First-principles data

According to r2SCAN, Ba3MgTaNbO9 (space group P3m1) has a mean on-site interatomic force constant (IFC) for Ba of 115 N/m, a mean on-site interatomic force constant (IFC) for Mg of 140 N/m, a mean on-site interatomic force constant (IFC) for Ta of 500 N/m, a mean on-site interatomic force constant (IFC) for Nb of 481 N/m and a mean on-site interatomic force constant (IFC) for O of 182 N/m.
According to r²SCAN + spin-orbit coupling, conduction electrons in weberite-type Ca₂Sb₂O₇ has a thermopower S with 1e+18 carriers/cm³ at 900 K of -502 uV/K, a thermopower S with 1e+19 carriers/cm³ at 900 K of -306 uV/K and a thermopower S with 1e+20 carriers/cm³ at 900 K of -131 uV/K.
At the r2SCAN level, rhombohedral GeTa(PO₄)₃ (space group R3c) (remark: has imaginary modes) shows a high-frequency relative permittivity of 2.94, an optical refractive index of 1.72, a birefringence magnitude of 0.032, a reflectance in the transparent region below the gap of 0.069, an electronic contribution to the polarizability of 21.1 Å³ per formula unit and a highest LO frequency of the IR-active modes of 1285 1/cm.
According to r²SCAN+U+rVV10, rhombohedral CoMn₃O₈ (space group R-3m) has an rms thermal displacement of Co atoms parallel to c at 298 K of 0.093 Å, a Co RMS displacement ⊥ c at 298 K of 0.056 Å, an rms thermal displacement of Mn atoms parallel to c at 298 K of 0.095 Å, a Mn RMS displacement ⊥ c at 298 K of 0.057 Å, an rms thermal displacement of O atoms parallel to c at 298 K of 0.094 Å and an O RMS displacement ⊥ c at 298 K of 0.071 Å.
According to r²SCAN+rVV10, triclinic GaAsSeS₃ (space group P1) (at 300 K) has a lattice thermal conductivity along the a axis of 3.2 W/m-K, a lattice thermal conductivity κl in the b direction of 3.3 W/m-K and a lattice thermal conductivity along the c axis of 4.3 W/m-K.
According to HSE06, monoclinic Ba₂La(CO₃)₃F (space group P2₁/m) has a high-frequency relative permittivity of 2.83, an optical refractive index of 1.68, a birefringence magnitude of 0.147, a reflectance in the transparent region below the gap of 0.065 and an electronic contribution to the polarizability of 19.7 Å³ per formula unit.
According to HSE06 + spin-orbit coupling, free holes in monoclinic Hf₂TiS₆ (space group C2/m) has a maximum S²σ/τ at room temperature of 14 ×10¹⁰ W/(m K² s), a maximum S²σ/τ at 600 K of 36 ×10¹⁰ W/(m K² s) and a maximum S²σ/τ at 900 K of 63 ×10¹⁰ W/(m K² s).
According to HSE06, cubic Ba₄GeP₄ (space group P-43n) has a high-frequency relative permittivity of 7.44, an optical refractive index of 2.73, a birefringence magnitude of 0.000, a reflectance in the transparent region below the gap of 0.215 and an electronic contribution to the polarizability of 45.7 Å³ per formula unit.
At the r²SCAN + spin-orbit coupling level, free holes in monoclinic AgInSeS (space group Cc) (remark: The undoped crystal's own electrons and holes change the coefficient by 10 μV/K or more up to 10¹⁹ per cm³ at 900 K, and the second set's often at heavier doping and lower temperature too. Those values, of which some even have their sign reversed, hang on the gap, and on giving electrons and holes the same relaxation time. r2SCAN usually makes a gap too narrow. HSE06 gives these bands a gap of 1.22 eV) shows a thermopower S with 1e+18 carriers/cm³ at 900 K of -18 uV/K, a thermopower S with 1e+19 carriers/cm³ at 900 K of 486 uV/K, a thermopower S with 1e+20 carriers/cm³ at 900 K of 323 uV/K and a thermopower S with 1e+21 carriers/cm³ at 900 K of 158 uV/K.
According to r²SCAN+rVV10, tetragonal Ba₂GeSb₄S₁₀ (space group P4₂/mbc) has an rms thermal displacement of S atoms parallel to c at 298 K of 0.117 Å and a S RMS displacement ⊥ c at 298 K of 0.127 Å.
According to r²SCAN + spin-orbit coupling, conduction electrons in triclinic BaGeB₂S₆ (space group P1) has a thermopower S with 1e+18 carriers/cm³ at 600 K of -710 uV/K, a thermopower S with 1e+19 carriers/cm³ at 600 K of -512 uV/K, a thermopower S with 1e+20 carriers/cm³ at 600 K of -315 uV/K and a thermopower S with 1e+21 carriers/cm³ at 600 K of -130 uV/K.
According to r2SCAN, monoclinic Cu₂MgSiSe₃S (space group Cm) (at 600 K) has a lattice thermal conductivity κL of an individual 100 nm crystallite along the a axis of 1.5 W/m-K, a lattice thermal conductivity κL of an individual 100 nm crystallite along the b axis of 1.3 W/m-K and a grain-interior phonon thermal conductivity parallel to c at 100 nm grain size of 1.3 W/m-K.
At the r²SCAN+rVV10 level, triclinic CuSb₆O₈(SO₄)₂ (space group P-1) shows a mean on-site interatomic force constant (IFC) for Cu of 203 N/m, a mean on-site interatomic force constant (IFC) for Sb of 269 N/m, a mean on-site interatomic force constant (IFC) for O of 273 N/m and a mean on-site interatomic force constant (IFC) for S of 1155 N/m.
According to r2SCAN, orthorhombic AgInHfS₄ (space group Imma) has a high-frequency relative permittivity of 7.71, an ionic part of the relative permittivity of 13.4, an optical refractive index of 2.78, a birefringence magnitude of 0.135, a reflectance in the transparent region below the gap of 0.221 and an electronic contribution to the polarizability of 26.0 Å³ per formula unit.
At the r2SCAN level, CaSb2 (space group P21/m) shows an intraband plasma frequency Ωp of 2.0 eV, an RMS Fermi speed of 0.51 ×10⁶ m/s, an Allen–Dynes logarithmically averaged phonon energy of 8.0 meV, a coupling-weighted RMS phonon energy of 10 meV, a product λ⟨ω²⟩ of electron-phonon coupling strength and mean-square phonon energy of 57 meV² and a phonon energy ħω where cumulative λ(ω) reaches λ/2 of 7.4 meV.
At the r²SCAN+U level, MnSi(BO3)2 (space group R-3) (at 600 K) shows a median phonon mean free path for heat conduction of 12 nm, a median speed of heat-carrying phonons of 4.6 km/s and a median phonon scattering time for heat-carrying modes of 2.6 ps.
At the r2SCAN level, AgTeO4 (space group P21/c) shows an enthalpy of formation of -0.72 eV/atom.
According to r²SCAN+rVV10, orthorhombic BaSrMnS₃ (space group Pnma) (at 300 K) has a lattice thermal conductivity along the a axis of 2.5 W/m-K, a lattice thermal conductivity κl in the b direction of 3.2 W/m-K and a lattice thermal conductivity along the c axis of 1.9 W/m-K.
At the PBEsol level, monoclinic MnFe₂ (space group C2/m) shows a 300 K current-weighted mean free path of conduction electrons of 2.3 nm and an abs((j_↑ − j_↓)/(j_↑ + j_↓)) of 0.0 %.
According to r²SCAN + spin-orbit coupling, electrons in Au2SnF8 (space group P-1) has a maximum S²σ/τ at room temperature of 18 ×10¹⁰ W/(m K² s), a maximum S²σ/τ at 600 K of 17 ×10¹⁰ W/(m K² s) and a maximum S²σ/τ at 900 K of 14 ×10¹⁰ W/(m K² s).
According to r2SCAN, half-Heusler HoPtSb (at 300 K) has a cubic anharmonicity of the forces at classical thermal amplitudes as a percentage of the harmonic term of 16, a 4ph percentage of the scattering rate of heat-carrying modes of 8 and a wave-like tunneling share of κL in percent of 1.
At the r²SCAN + spin-orbit coupling level, conduction electrons in monoclinic SmNbO₄ (space group C2/c) shows a thermopower S with 1e+18 carriers/cm³ at room temperature of -650 uV/K, a thermopower S with 1e+19 carriers/cm³ at room temperature of -453 uV/K, a thermopower S with 1e+20 carriers/cm³ at room temperature of -262 uV/K and a thermopower S with 1e+21 carriers/cm³ at room temperature of -104 uV/K.
At the r²SCAN + spin-orbit coupling level, conduction electrons in monoclinic Ba₂Bi₂O₂S₃ (space group C2/m) shows a thermopower S with 1e+18 carriers/cm³ at 900 K of -684 uV/K, a thermopower S with 1e+19 carriers/cm³ at 900 K of -486 uV/K, a thermopower S with 1e+20 carriers/cm³ at 900 K of -287 uV/K and a thermopower S with 1e+21 carriers/cm³ at 900 K of -81 uV/K.
At the r2SCAN level, monoclinic SrVF₇ (space group P2₁/m) shows a highest LO frequency of the IR-active modes of 731 1/cm.